DFT results

* SnZrHfS6 (Cm, #8), (001) biaxial strain, ε = -1%: HSE06+D3(BJ) volume per atom 21 A^3/atom
* Sr2KO6I (R-3, #148), (11-20) biaxial strain, ε = -1.5%: r2SCAN volume per atom 15 A^3/atom
* SnPd2Ag (P4/mmm, #123): optB88-vdW (remark: doubtful: it includes the strain energy of another functional's geometry) ΔH_mix relative to Pd3Sn (Pm-3m) and Ag3Sn (Pm-3m) -6.547 meV atom⁻¹
* La6AsP3Se2 (C2, #5), (100) biaxial strain, ε = +1.6%: HISS+SOC volume per atom 29 A^3/atom